Simulation summary

La$_{6}$Ag$_{5}$Al, (010)-oriented slab, about 8 Å thick ({110} on the underlying cubic axes), with Au for the outermost Ag; DFT-LDA; electronic DOS in a window of about ±0.2 eV centered on the Fermi energy 0.939 states/eV per atom
Pd$_{6}$ZnSi [I4/mmm], (100) surface plane, 8.1 Å film; HSE; electronic DOS in a window of about ±0.2 eV centered on the Fermi energy 0.375 states/eV per atom
Mn$_{3}$Cu$_{3}$Se$_{8}$ [R$\bar{3}$m], neutral Mn-on-Cu antisite defect (4-fold site), 28-atom cell; GGA-PBEsol; electronic DOS in a window of about ±0.4 eV centered on the Fermi energy 0.626 states/eV per atom; spin polarization ratio near the Fermi energy -15.64 %; total spin moment m$_{s}$ of the cell 18.85 Bohr magnetons; maximum local spin moment 3.466 Bohr magnetons
ScPd$_{5}$Ag$_{2}$, (100)-oriented slab, about 8 Å thick ({110} on the underlying tetragonal axes); GGA-PBEsol; unit cell dimension a 3.980 Å; b 15.61 Å; mean nearest-neighbour distance 2.719 Å; vertical distance between the top and bottom atoms 6.067 Å
La$_{4}$Ag$_{2}$O [I4/mmm]; GGA-PBEsol; minimum optical phonon frequency ω$_{min}$ at the Γ point (imaginary modes negative) 54.85 cm⁻¹
Ti$_{3}$Co [Imm2]; r²SCAN; electronic DOS in a window of about ±0.2 eV centered on the Fermi energy 1.071 states/eV per atom; Fermi-surface average of v$_{F}$ 1.752 10⁵ m/s
Sn$_{4}$Si$_{3}$Ge$_{5}$ [P3m1], neutral Ge vacancy (next to 3 Si and 1 Sn), 36-atom cell, from the pure elements; GGA-PBEsol; defect formation energy 1.51 eV
Mo2S3Te [C2/m], sheet, 3 layers; r²SCAN+D3(BJ); cleaving energy 0.45 J/m2
NaCl-type ZnSe; GGA-PBEsol; electronic DOS in a window of about ±0.4 eV centered on the Fermi energy 0.376 states/eV per atom
V$_{2}$ZnHg$_{3}$Ga$_{2}$ [Fmmm]; HSE; volume 16.7 Å^3/atom
Sc2S2Se [Immm]; HSE12s; conduction-band effective mass 0.44 m_0
CeTeCl [P4/nmm], (100) surface, 4.4 Å film; GGA-PBEsol; valence band maximum below the vacuum level 4.46 eV
spinel ZnGa$_{2}$O$_{4}$, W-on-Zn substitution, 1 in 4; GGA-PBEsol; ΔE$_{sub}$ 5.87 eV
Mg$_{2}$YPd$_{3}$ [P4/mmm], Ca-on-Y substitution, 1 in 4; HSE; electronic DOS in a window of about ±0.4 eV centered on the Fermi energy 0.337 states/eV per atom
NaAuGe [Imm2]; MVS; electronic DOS in a window of about ±0.4 eV centered on the Fermi energy 0.262 states/eV per atom
Ba3Zn2NiO6 [C2]; r²SCAN; E$_{form}$ -2.15 eV per atom